Computed values

At the r2SCAN level, Ga3 N2 P1 [P3m1] shows a volume of 14.1 Å³ per atom.
According to LDA, Ga1 O3 Sc1 [R32] (8 GPa) has a calculated energy band gap of 3.82 eV.
According to PBEsol, an atomically thin sheet of Hf1 Mo1 Se4 has an average nearest-neighbor distance ⟨dNN⟩ of 2.566 angstrom, an out-of-plane distance between the outermost atoms of 3.407 angstrom, an a-axis length of 3.410 angstrom, a cell parameter along the b axis of 5.998 angstrom and an average Hf-site bond length (6 nearest neighbors) of 2.640 angstrom.
At the PBE level, TiSn3Te8 [P-3m1] shows a density of states within about 0.4 eV of the Fermi energy of 0.613 states/eV per atom.
According to SevenNet-l3i5 (machine-learned potential), Hf3V3Al6C10 [P-3m1] (remark: without LO-TO splitting) has a highest phonon wavenumber at q = 0 (without LO–TO splitting) of 854 cm^-1.
At the SevenNet-0 (machine-learned potential) level, Al1 O6 Sc3 [R3] shows a c44 of 88.89 GPa, a VRH Poisson's ratio of 0.298, a vL (polycrystal) of 8.723 km s⁻¹, a transverse sound velocity vt of the polycrystalline aggregate of 4.679 km s⁻¹ and a Debye temperature ΘD from the average sound velocity of 697.9 K.
According to PET-OMat-S (machine-learned potential), ordered Si0.5Ge2.5N4 [Pm] (ε_[001] = +1.5%, uniaxial) (remark: without LO-TO splitting) has a highest phonon wavenumber at q = 0 (without LO–TO splitting) of 906 cm^-1.
According to PBEsol, InAu2N [P4/mmm] has a volume of 22.2 Å³ per atom.
According to PBE, Co1 Ni1 Ti1 Y1 [Pmc2_1] (lattice fixed to that of YScCoNi) has an average nearest-neighbor distance ⟨dNN⟩ of 2.451 angstrom.
At the WC level, O2 Pb1 S1 Ti1 [P4/mmm] shows a calculated energy band gap of 0.22 eV.
According to PW91, Ge1 O4 Zr1 [Cmmm] (4.5 GPa) has a calculated energy band gap of 1.42 eV.
According to PET-OMat-S (machine-learned potential), ordered FeS0.25Te0.75 [Pmm2] (under biaxial strain of -1% in the (100) plane) has a strain energy of 1.018 meV atom⁻¹ and an avg. in-plane stress (+ = tension) of -0.134 GPa.
According to r2SCAN, SnGeSi2O8 [Pmmm] has an a-axis length of 2.858 angstrom, a cell parameter along the b axis of 6.250 angstrom, a length of lattice vector c of 6.262 angstrom, a density of 5.574 g cm⁻³ and an average nearest-neighbor distance ⟨dNN⟩ of 1.835 angstrom.
At the PW91 level, Al1 Bi1 O6 Sc2 [P-6m2] shows a calculated energy band gap of 1.95 eV.
According to PET-OMat-S (machine-learned potential), C2 Si1 Ta1 [P3m1] (ordered P3m1 structure with 25% unlike-atom pairs) has a configurational energy (P63mc ordering taken as zero) of -85.15 meV atom⁻¹.
According to SevenNet-l3i5 (machine-learned potential), ordered Cs0.5Rb0.5LuSe2 [P1] has a volume of 31.0 Å³ per atom.
According to PBEsol, ordered Sn0.125Si0.875C [P3m1] has a hole eff. mass (directional harmonic avg.) of 0.612 m_0.
According to PBEsol, As1 F1 N1 Na1 [R3m] has a hole eff. mass (directional harmonic avg.) of 1.255 m_0.
According to PBEsol, Ge1 Sb2 Te4 [R-3m] (under biaxial strain of -1.2% in the (0001) plane) has a volume of 28.6 Å³ per atom.
At the PBE level, F1 O7 Sb3 [Cmmm] (under biaxial strain of -1% in the (010) plane) shows a largest O–ligand distance in the first coordination shell of 2.119 angstrom and a strain perpendicular to the (010) plane of 0.343 %.
At the PW91 level, Fe1 Ir1 Mn6 N2 [Fm-3m] shows a net magnetization of 0.53 Bohr magnetons per atom.
At the PBEsol level, Se2 V1 [P-3m1] (remark: not the ground state) shows a density of states within about 0.2 eV of the Fermi energy of 0.765 states/eV per atom, an average band velocity magnitude at EF of 3.216 10⁵ m/s and a maximum site-projected spin moment of 0.000 μB.
According to MACE-MPA-0 (machine-learned potential), Ba1 Mg1 O8 Pt6 [Pm-3] has a formation enthalpy of -1.06 eV/atom.
At the r2SCAN level, ordered InSb0.5As0.5 [I-42m] shows a formation enthalpy of -0.30 eV/atom.